AsCuGeS in R3m (at 300 K) was studied in r²SCAN, where its median phonon MFP for thermal transport equals 180 nm, its median group velocity vg of the heat carriers equals 2.6 km/s and its median relaxation time τ of the heat carriers equals 62 ps. Within r²SCAN, Fe2Sc2Zr3 in C2/m (at 600 K) is found to have a median phonon MFP for thermal transport of 6.9 nm, a median group velocity vg of the heat carriers of 2.1 km/s and a median relaxation time τ of the heat carriers of 3.3 ps. Within r²SCAN, Hg2INaO2 in P6_222 (at 300 K) is found to have a median phonon MFP for thermal transport of 16 nm, a median group velocity vg of the heat carriers of 1.5 km/s and a median relaxation time τ of the heat carriers of 10 ps. Within r2SCAN+U, O6Ta2Ti in P4_2/mnm (at 600 K) is found to have a median phonon MFP for thermal transport of 13 nm, a median group velocity vg of the heat carriers of 3.0 km/s and a median relaxation time τ of the heat carriers of 3.8 ps. Within r2SCAN+U, MgNiW2O8 in P1 (at 600 K) is found to have a median phonon MFP for thermal transport of 16 nm, a median group velocity vg of the heat carriers of 2.7 km/s and a median relaxation time τ of the heat carriers of 5.1 ps. BiScTeO6 in P-31c (at 300 K) was studied in r²SCAN, where its median phonon MFP for thermal transport equals 15 nm, its median group velocity vg of the heat carriers equals 2.3 km/s and its median relaxation time τ of the heat carriers equals 6.9 ps. Within r2SCAN+rVV10, AlSb3Sr3 in Cmce (at 300 K) is found to have a median phonon MFP for thermal transport of 31 nm, a median group velocity vg of the heat carriers of 1.9 km/s and a median relaxation time τ of the heat carriers of 14 ps. Within r²SCAN, F11PrZr2 in Ibam (at 300 K) is found to have a median phonon MFP for thermal transport of 2.1 nm, a median group velocity vg of the heat carriers of 2.1 km/s and a median relaxation time τ of the heat carriers of 1.1 ps. O9P2Sr2Te in P-1 (at 300 K) was studied in r²SCAN, where its median phonon MFP for thermal transport equals 14 nm, its median group velocity vg of the heat carriers equals 2.7 km/s and its median relaxation time τ of the heat carriers equals 4.4 ps. Within r²SCAN, beta′-Gd2Mo3O12 (at 300 K) is found to have a median phonon MFP for thermal transport of 15 nm, a median group velocity vg of the heat carriers of 2.2 km/s and a median relaxation time τ of the heat carriers of 6.0 ps. Within r²SCAN, Cu3TaTe2S2 in Cmm2 (at 600 K) is found to have a median phonon MFP for thermal transport of 32 nm, a median group velocity vg of the heat carriers of 1.8 km/s and a median relaxation time τ of the heat carriers of 17 ps. Within r2SCAN+U, α-Ni2O7P2 (at 600 K) is found to have a median phonon MFP for thermal transport of 18 nm, a median group velocity vg of the heat carriers of 3.5 km/s and a median relaxation time τ of the heat carriers of 4.3 ps. La2NaO6Os in P2_1/c (at 300 K) was studied in r²SCAN, where its median phonon MFP for thermal transport equals 35 nm, its median group velocity vg of the heat carriers equals 2.6 km/s and its median relaxation time τ of the heat carriers equals 12 ps. Within r2SCAN+rVV10, Ge3SeTe2 in P3m1 (at 300 K) is found to have a median phonon MFP for thermal transport of 9.7 nm, a median group velocity vg of the heat carriers of 1.6 km/s and a median relaxation time τ of the heat carriers of 5.4 ps. BaCuF5 in Immm (at 300 K) was studied in r²SCAN, where its median phonon MFP for thermal transport equals 2.5 nm, its median group velocity vg of the heat carriers equals 2.0 km/s and its median relaxation time τ of the heat carriers equals 1.3 ps. Within r2SCAN+U, Ba3Fe2O9Pt in P6_3mc (at 300 K) is found to have a median phonon MFP for thermal transport of 16 nm, a median group velocity vg of the heat carriers of 2.7 km/s and a median relaxation time τ of the heat carriers of 5.8 ps. Within r²SCAN, AgCuGaF6 in C2/c (at 300 K) is found to have a median phonon MFP for thermal transport of 4.4 nm, a median group velocity vg of the heat carriers of 1.6 km/s and a median relaxation time τ of the heat carriers of 2.9 ps. Within r2SCAN+U, F4OV2 in C2/c (at 300 K) is found to have a median phonon MFP for thermal transport of 37 nm, a median group velocity vg of the heat carriers of 3.3 km/s and a median relaxation time τ of the heat carriers of 9.0 ps. Within r2SCAN+rVV10, AgInSnTe4 in I-4 (at 300 K) is found to have a median phonon MFP for thermal transport of 47 nm, a median group velocity vg of the heat carriers of 1.3 km/s and a median relaxation time τ of the heat carriers of 32 ps. Within r2SCAN+U, AsMg2MnO6 in P1 (at 600 K) is found to have a median phonon MFP for thermal transport of 18 nm, a median group velocity vg of the heat carriers of 4.5 km/s and a median relaxation time τ of the heat carriers of 3.5 ps. Within r²SCAN, LaO4Sb in C2/c (at 600 K) is found to have a median phonon MFP for thermal transport of 17 nm, a median group velocity vg of the heat carriers of 3.0 km/s and a median relaxation time τ of the heat carriers of 5.0 ps. Within r2SCAN+rVV10, CaSe2Sr in R-3m (at 600 K) is found to have a median phonon MFP for thermal transport of 14 nm, a median group velocity vg of the heat carriers of 2.2 km/s and a median relaxation time τ of the heat carriers of 6.0 ps. Within r²SCAN, Cl4GdLi in I4_1/a (at 300 K) is found to have a median phonon MFP for thermal transport of 23 nm, a median group velocity vg of the heat carriers of 1.9 km/s and a median relaxation time τ of the heat carriers of 10 ps. Within r²SCAN, AlGd3O6 in Cmc2_1 (at 600 K) is found to have a median phonon MFP for thermal transport of 26 nm, a median group velocity vg of the heat carriers of 2.8 km/s and a median relaxation time τ of the heat carriers of 7.6 ps.